crystal, space group, case, theory, remark, workfunction [eV]
monoclinic Y₅HfN₆, C2/m, "(010) surface, d_slab = 15.2 Å", HSE12s, -, 2.60
La3Pd2NiSn3, P-62m, "(10-10) surface, 13.1 Å film", r2SCAN+rVV10, -, 2.76
tetragonal CaPd₄Sn₂, I4/mcm, "(101) surface, d_slab = 14.5 Å", optPBE-vdW, -, 4.30
orthorhombic Ti₃TaMo₈, Immm, "(001) surface, d_slab = 9.5 Å", DFT-r2SCAN, -, 4.09
AuAg4Al, Cmmm, "(010) surface, 18.8 Å film", DFT-r2SCAN, "doubtful: the k-mesh, or the interpolation on it, may be too coarse", 4.31
SrCuZnGe₂, -, "(100)-oriented slab, film thickness ~9 Å, plane indexed on the ordered lattice", DFT-r2SCAN, -, 3.82
tetragonal disilicon carbide (Si₂C), I4₁/amd, "(110) surface, d_slab = 8.0 Å", DFT-HSE06, -, 5.14
orthorhombic AuIn, Cmcm, "(001) surface, d_slab = 6.4 Å", DFT-PBEsol, -, 4.40
tetragonal Mn₄Co₃Ni, P4/mmm, "(110) surface, d_slab = 4.0 Å", PBEsol+SOC, -, 4.06
tetragonal Sc₅In₄Ga, P4/mmm, "(101) surface, d_slab = 9.4 Å", MS1, -, 3.52
AuAg₄Sn, -, "(010)-oriented slab, ~9 Å thick, indexed on the ordered crystal's axes, outermost Sn replaced by In", DFT-HSE06, -, 4.05
tetragonal LaPt₂Zn₄, P4₂/mnm, "(001) surface, d_slab = 10.5 Å", DFT-HSE06, -, 3.90
monoclinic Zr₂Pt₂Ga, C2/c, "(010) surface, d_slab = 11.2 Å", HSE12, -, 3.72
δ′-dititanium nitride, -, "(101) surface, d_slab = 7.4 Å", HISS, -, 2.65
BaCoNiP₂, -, "(100)-oriented slab, approximately 8 Å thick, with Sr on the outermost Ba sites", DFT-HSE06, -, 3.87
rhombohedral cobalt(II) titanate (CoTiO₃), R3̄, "(0001) surface, d_slab = 4.6 Å", DFT-r2SCAN, -, 5.50
tetragonal tantalum phosphide (TaP), I4₁md, "(100) surface, d_slab = 5.0 Å", DFT-HSE06, -, 4.79
MoIr, -, "(110)-oriented slab, thickness ≈ 10 Å, indexed as {100} in the underlying cubic cell, Cu substituted for the outermost Ir", DFT-PBEsol, -, 4.25
CaPt₂Ga₂, -, "(100)-oriented slab, ~8 Å thick, indexed on the ordered crystal's axes, outermost Ca replaced by Sr", DFT-r2SCAN, -, 3.61
orthorhombic MoInO₄, Cmmm, "(010) surface, d_slab = 6.8 Å", DFT-r2SCAN, -, 5.13
YRh₂B₂C, -, "(100)-oriented slab, approximately 8 Å thick, with Cu on the outermost Rh sites", DFT-HSE06, doubtful, 4.09
tetragonal WRh₄Pt₄, I4/mmm, "(001) surface, d_slab = 3.9 Å", DFT-PBEsol, -, 5.46
Ag₄Cu, -, "(0001)-oriented slab, thickness ≈ 11 Å, indexed as {111} in the underlying cubic cell, Au substituted for the outermost Ag", PBEsol+D3, doubtful, 5.08
Au3Ag2Sn2, C2/m, "(100) surface, 9.9 Å film", DFT-PBEsol, -, 4.31